[r²SCAN] SnTi4Hf in No. 191: ε″ (interband, 0.5 eV) = 42, ε″ (interband, 0.75 eV) = 32, ε″ (interband, 1 eV) = 41, ε″ (interband, 1.25 eV) = 34, ε″ (interband, 1.5 eV) = 31, ε″ (interband, 2 eV) = 25
[r²SCAN] IrCoTa in No. 194: ε″ (interband, 3 eV) = 25, ε″ (interband, 5 eV) = 13
[r²SCAN] Cu2SrSeS in No. 63: ε″ (interband, 3 eV) = 4.4, ε″ (interband, 5 eV) = 6.6
[r2SCAN+rVV10] BiPt2Sr2 in No. 15: ε″ (interband, 0.5 eV) = 27, ε″ (interband, 0.75 eV) = 16, ε″ (interband, 1 eV) = 19, ε″ (interband, 1.25 eV) = 18, ε″ (interband, 1.5 eV) = 16, ε″ (interband, 2 eV) = 17
[r²SCAN] Pd3Ge4 in No. 166: ε″ (interband, 3 eV) = 12, ε″ (interband, 5 eV) = 7.7
[r²SCAN] Al3Cu2NiTiHf2 in No. 38: ε″ (interband, 3 eV) = 14, ε″ (interband, 5 eV) = 9.5
[r²SCAN] LaAu2Ga2 in I4/mmm: ε″ (interband, 3 eV) = 6.8, ε″ (interband, 5 eV) = 8.7
[r²SCAN] Y2Ni3P4 in P-4m2: ε″ (interband, 3 eV) = 13, ε″ (interband, 5 eV) = 8.5
[r²SCAN] Heusler InMnNi2: ε″ (interband, 0.5 eV) = 7.1, ε″ (interband, 0.75 eV) = 8.3, ε″ (interband, 1 eV) = 13, ε″ (interband, 1.25 eV) = 8.0, ε″ (interband, 1.5 eV) = 10, ε″ (interband, 2 eV) = 13
[r²SCAN] IrLaSi in No. 14: ε″ (interband, 0.5 eV) = 45, ε″ (interband, 0.75 eV) = 27, ε″ (interband, 1 eV) = 22, ε″ (interband, 1.25 eV) = 18, ε″ (interband, 1.5 eV) = 18, ε″ (interband, 2 eV) = 18
[r2SCAN+rVV10] ZrBr in No. 166: ε″ (interband, 0.5 eV) = 9.8, ε″ (interband, 0.75 eV) = 7.7, ε″ (interband, 1 eV) = 5.6, ε″ (interband, 1.25 eV) = 4.9, ε″ (interband, 1.5 eV) = 5.4, ε″ (interband, 2 eV) = 6.3
[r²SCAN] Ru2CaSiAs in No. 107: ε″ (interband, 3 eV) = 9.6, ε″ (interband, 5 eV) = 8.1
[r²SCAN] Ba2AlGe3 in Fmmm: ε″ (interband, 0.5 eV) = 43, ε″ (interband, 0.75 eV) = 29, ε″ (interband, 1 eV) = 22, ε″ (interband, 1.25 eV) = 14, ε″ (interband, 1.5 eV) = 11, ε″ (interband, 2 eV) = 9.9
[r²SCAN] Sc3Ga3Al2 in Cmcm: ε″ (interband, 0.5 eV) = 78, ε″ (interband, 0.75 eV) = 49, ε″ (interband, 1 eV) = 34, ε″ (interband, 1.25 eV) = 28, ε″ (interband, 1.5 eV) = 22, ε″ (interband, 2 eV) = 19
[r²SCAN] Al3Cu2Ba2 in No. 12: ε″ (interband, 0.5 eV) = 56, ε″ (interband, 0.75 eV) = 31, ε″ (interband, 1 eV) = 26, ε″ (interband, 1.25 eV) = 22, ε″ (interband, 1.5 eV) = 20, ε″ (interband, 2 eV) = 18
[r²SCAN] MgCo3Al2 in P4/mmm: ε″ (interband, 0.5 eV) = 25, ε″ (interband, 0.75 eV) = 22, ε″ (interband, 1 eV) = 23, ε″ (interband, 1.25 eV) = 27, ε″ (interband, 1.5 eV) = 21, ε″ (interband, 2 eV) = 19
[r²SCAN] Sr3Rh4Sn4 in I-43m: ε″ (interband, 3 eV) = 8.5, ε″ (interband, 5 eV) = 6.4
[r2SCAN+rVV10] TaKSe3 in No. 186: ε″ (interband, 0.5 eV) = 1.4, ε″ (interband, 0.75 eV) = 3.4, ε″ (interband, 1 eV) = 4.2, ε″ (interband, 1.25 eV) = 2.8, ε″ (interband, 1.5 eV) = 3.9, ε″ (interband, 2 eV) = 10
[r²SCAN] Ca4In3Al in P4/mmm: ε″ (interband, 0.5 eV) = 7.0, ε″ (interband, 0.75 eV) = 7.8, ε″ (interband, 1 eV) = 12, ε″ (interband, 1.25 eV) = 15, ε″ (interband, 1.5 eV) = 20, ε″ (interband, 2 eV) = 12
[r²SCAN] RuFe2Cr in No. 123: ε″ (interband, 0.5 eV) = 50, ε″ (interband, 0.75 eV) = 32, ε″ (interband, 1 eV) = 25, ε″ (interband, 1.25 eV) = 29, ε″ (interband, 1.5 eV) = 31, ε″ (interband, 2 eV) = 38
[r²SCAN] Nd6Mg23C in Fm-3m: ε″ (interband, 0.5 eV) = 69, ε″ (interband, 0.75 eV) = 88, ε″ (interband, 1 eV) = 58, ε″ (interband, 1.25 eV) = 43, ε″ (interband, 1.5 eV) = 32, ε″ (interband, 2 eV) = 23
[r²SCAN] Mo6VTa2 in No. 12: ε″ (interband, 0.5 eV) = 84, ε″ (interband, 0.75 eV) = 59, ε″ (interband, 1 eV) = 44, ε″ (interband, 1.25 eV) = 38, ε″ (interband, 1.5 eV) = 33, ε″ (interband, 2 eV) = 28
[r²SCAN] CuRhGe in No. 129: ε″ (interband, 0.5 eV) = 15, ε″ (interband, 0.75 eV) = 22, ε″ (interband, 1 eV) = 22, ε″ (interband, 1.25 eV) = 24, ε″ (interband, 1.5 eV) = 26, ε″ (interband, 2 eV) = 28
[r²SCAN] AuPd4Sr2Sb3 in No. 115: ε″ (interband, 0.5 eV) = 43, ε″ (interband, 0.75 eV) = 26, ε″ (interband, 1 eV) = 24, ε″ (interband, 1.25 eV) = 15, ε″ (interband, 1.5 eV) = 13, ε″ (interband, 2 eV) = 12